Computed values

| compound | space group | method | net magnetic moment [μB per atom] |
|---|---|---|---|
| NiPdSi2 | Pmc21 | DFT-PBEsol | 0.00 |